monoclinic PrVO4 (praseodymium vanadate) [P21/c, no. 14]; r2SCAN (remark: 4f moments left out); magnetization M: 0.00 μ_B/atom
rhombohedral Ti5Si2N3(10-11) surface [R-3m, no. 166]; r2SCAN; specific surface energy: 1.97 J/m²
monoclinic NbTe4Br [C2/c, no. 15]; HSE06, with r2SCAN's spin-orbit correction; calculated band gap energy Eg of the photodiode material: 0.79 eV
Mn3Ni [P-4m2]; r2SCAN (remark: the magnetic order is undecided); magnetization M: 0.00 μ_B/atom
orthorhombic MgSc2O4 [Imma, no. 74]; r2SCAN; electronic contribution to the dielectric constant from r2SCAN: 3.80
orthorhombic SrSn2O5 [Cmce, no. 64]; HSE06; calculated lowest direct bandgap: 3.15 eV; calculated Eg^SOC: 3.15 eV
orthorhombic Co5Ga6 [Immm, no. 71], gap: HSE06; an index that was given by hand (remark: with an index that was given by hand); mask-induced best-focus difference between two pitches: 12.5 nm; thickness needed to block 193 nm light to OD 3: 49 nm; contrast for dense lines and spaces on the mask: 91.9 %; index of refraction of the film at 193 nm: 1.10; extinction coefficient k of the film at 193 nm: 2.28
tetragonal Ni4(PO4)3 [I-42d, no. 122]; Boltzmann equation in r2SCAN+U; relative contribution of phonon coherences to the lattice thermal conductivity at 300 K (BTE, r2SCAN+U): 8.38 %; average phonon linewidth-to-frequency ratio at 300 K from the Boltzmann transport equation with r2SCAN+U: 1.47 %
antiperovskite Ti3AlC; r2SCAN, for the best-conducting or the mean polarisation (remark: above a zero of ε1 at 0.56 eV that is too damped to count); energy of the lowest-lying plasmon mode for the most conducting or the mean polarization: 17.03 eV
hexagonal strontium monoaluminate(11-20) surface [P63, no. 173]; r2SCAN; specific surface energy: 1.49 J/m²
orthorhombic Zn2SiO5 [Imm2, no. 44]; r2SCAN; a-axis lattice thermal conductivity at 300 K (r2SCAN, phonon BTE): 7.18 W m-1 K-1; lattice thermal conductivity along the b axis at 300 K (BTE, r2SCAN): 5.82 W m-1 K-1; phonon thermal conductivity along the c axis at 300 K from r2SCAN Boltzmann transport calculations: 7.49 W m-1 K-1; MFP below which phonons contribute 50% of κ_lat at 300 K (r²SCAN, BTE): 88.7 nm; mean κ_lat at 300 K with no phonon–isotope scattering (r2SCAN phonon BTE): 6.90 W m-1 K-1; Γ_4ph/Γ_total of heat-carrying phonons at 300 K (r2SCAN, BTE): 18.0 %
rhombohedral PtAg4 [R-3m, no. 166]; r2SCAN, with independent particles; extinction coefficient k of the film at 193 nm: 1.37; index of refraction of the film at 193 nm: 1.22
NbSeS [P-3m1]; r2SCAN+rVV10; density: 5.38 g/cc; signed distance to the hull of all other phases (positive above): 11 meV/atom; cohesion energy: 5.30 eV/atom; total DOS at the Fermi energy: 0.39 per eV per atom
G-phase Hf6Co16Ge7(111) surface; r2SCAN; specific surface energy: 2.13 J/m²
Ti2ZnC MAX phase; linear response in r2SCAN; λep: 0.43
orthorhombic SrGa2S4 (strontium gallium sulfide) [Cccm, no. 66], (011) slab; r2SCAN+rVV10; specific surface energy: 0.41 J/m²